polar orthorhombic (Pca21) Hf0.75Zr0.25O2 with Gd on 12.5% of the cation sites and compensating vacancies on 3.12% of the O sites, stress-free, one quasi-random Hf21Zr7Gd4O62 cell, uniform polarization reversal with the polar and spacer layers swapping roles by DFT (r2SCAN) (remark: not checked against measurements) → ferroelectric switching barrier 46.9 meV per formula unit, reaction energy of polarization switching, E<sub>final</sub> − E<sub>initial</sub>, without dopant rearrangement 44.3 meV per formula unit, spontaneous polarisation along c, taken as half the switched charge 39.9 μC/cm²
amorphous indium gallium zinc oxide with an atomic ratio of In:Ga:Zn = 2:1:3, O atom (bonded to 3 In and 1 Zn; 3.64 Å from the defect) at an O vacancy (charge +2; the missing O was bonded to 3 In and 1 Zn; nearest metals In at 2.2 Å, Zn at 2.4 Å, In at 2.4 Å, In at 2.5 Å and Zn at 2.8 Å) by LAK on r²SCAN geometries (remark: such values missed their lab check; a learned potential made the glass) → nuclear quadrupole coupling constant C_Q of ¹⁷O 2.71 MHz
cleavage of SiHCl<sub>3</sub>* into SiCl<sub>3</sub>* and H* on the (100) face of Co/Si-terminated CoSi predosed with 2.6 acac per square nanometre, 1.56 nm² cell, acac: acetylacetonate by harmonic transition-state theory on optB88-vdW//rev-vdW-DF2 (remark: the same calculation in rev-vdW-DF2 missed its lab check on clean surfaces' barriers; a lower path may have been missed; DFT didn't follow the whole path; may be too fast, as any rise to the separated fragments isn't counted) → lg(k<sub>fwd</sub>/s⁻¹) at 200 °C 1.9, lg(k<sub>fwd</sub>/s⁻¹) at 300 °C 3.5, lg(k<sub>fwd</sub>/s⁻¹) at 400 °C 4.7, log10 γ (reaction probability per gas-phase collision with the surface, no blocking by the layer, 300 °C) -6.8
aqueous oxidation of the Si-Sb bond of SiH2(OH)-SbH2 (a cluster model of antimony-doped silicon) by H2O2 with F⁻, 3 extra explicit H2O, preassociated etchant at 1 mol/L, multistep oxidation by LC-ωPBE-D3(BJ)/SMD//B3LYP-D4 (remark: this method missed its lab check) → ΔG‡ at 25 °C (maximum rise in G from the reactants or any prior minimum) 93.3 kJ mol⁻¹, log₁₀(k<sub>TST</sub>/s⁻¹) per bond (25 °C, [preassociated etchant] = 1 M) -3.6
Cu in Fm-3m, ordered substitutional alloy with Ag occupying 1/16 of the Cu sites, neutral Cu<sub>15</sub>Ag cell of space group Im-3m, uniaxial tension along [110], other stress components relaxed by DFT (r2SCAN) (remark: not checked against measurements; earlier instabilities weren't tested) → tensile σ<sub>ideal</sub> (first true-stress peak) 4.79 GPa, engineering tensile strain at peak stress 7.5 %, change in ideal tensile strength relative to the pure host -11.9 %
bare monoclinic ZrO2(-111), surface O atom (bonded to 2 Zr, and to S of the adsorbate; 0.2 Å above the adsorbate-free surface's top heavy atom) beside reacted SOCl2 (split into ClOS (on O and Zr) and Cl (on Zr)), coverage 0.75 per nm² by r²SCAN ΔSCF on r²SCAN+rVV10 geometries (remark: its lab check passed, but had no case like this; other products may be lower) → O 1s BE (vs. E<sub>vac</sub> of the adsorbate-free surface, one-point calibration to experiment) 537.76 eV, E<sub>B</sub>(O 1s) − E<sub>B</sub>(substrate O 1s) 2.61 eV, ΔBE_initial(O 1s) vs. substrate peak 1.91 eV, screening component of the substrate-referenced oxygen 1s binding-energy shift 0.70 eV
3C-SiC, Zr interstitial, at the global minimum of its migration energy profile by DFT-PBEsol (remark: a rival form or path lies close; not checked against measurements) → min eig(P<sub>ij</sub>), elastic dipole tensor, q = +2, E<sub>F</sub> − E<sub>VBM</sub> = 0 (positive for expansion) 19.7 eV, middle of the three eigenvalues of the elastic dipole P, charge state q = +2, Fermi level pinned at the VBM, P > 0 for expansion 25.0 eV, maximum eigenvalue of the elastic dipole tensor P<sub>ij</sub> for q = +2 and E<sub>F</sub> = E<sub>VBM</sub> (positive = expansive) 32.2 eV
AlN, layered hexagonal, buckling suppressed by constraint, cation-site dopants Ca (16.7%) and Si (16.7%), pinned to the wurtzite polymorph's (0001) surface mesh, biaxial in-plane strain of +2%, cation disorder from a single Al<sub>32</sub>Ca<sub>8</sub>Si<sub>8</sub>N<sub>48</sub> SQS by r²SCAN+rVV10 (remark: not checked against measurements) → a lattice parameter 3.244 Å, c lattice parameter 4.514 Å
HF<sub>2</sub>⁻-mediated Si-Si bond rupture of SiF<sub>3</sub>-SiH<sub>2</sub>PH<sub>2</sub> in aqueous solution, a cluster model of n-type (P-doped) Si, 3 additional explicit water molecules, 1 M etchant, associative mechanism by PBE0-D3(BJ)/SMD//B3LYP-D4 (remark: this method missed its lab check; no saddle was found, so a constrained structure stands in for it) → ΔG‡(TS1) vs. separated reactants (Si–F formation, 25 °C) 33.3 kJ mol⁻¹
the aqueous cleavage of the Si-O bond of Si(C(CH3)3)(CH3)2-OSiH3 (a cluster model of a silylated oxide or low-k film) by HF, 3 further explicit waters, etchant at 1 mol/L, direct path with no adduct by ωB97M-V/SMD//B3LYP-D4 (remark: this method missed its lab check) → gas-phase electronic component of the free-energy barrier at 25 °C 87.3 kJ mol⁻¹, continuum solvation correction ΔΔG_solv to the free-energy barrier at 25 °C -29.1 kJ mol⁻¹, ΔZPE term of the free-energy barrier ΔG‡ at 25 °C 3.5 kJ mol⁻¹, thermal enthalpy term in the activation free energy at 25 °C -3.0 kJ mol⁻¹, entropic contribution (−TΔS‡) to the Gibbs free energy of activation at 25 °C 59.7 kJ mol⁻¹
rutile GeO<sub>2</sub> in P4<sub>2</sub>/mnm, Y substitutional on Ge, total magnetization (μB): 2 for q = +1, 1 for q = 0 by DD-r²SCAN → (+/0) donor level above the valence band 0.80 eV, (+/0) donor level below the conduction band 4.20 eV
wurtzite GaN alloyed with In at 8.33% of the cation sites, film orientation (0001), +1% biaxial strain, single quasi-random Ga<sub>44</sub>In<sub>4</sub>N<sub>48</sub> supercell, lowest unconstrained path located for switching 48 formula units by DFT-PBEsol (remark: not checked against measurements) → ferroelectric switching barrier 105.6 meV per formula unit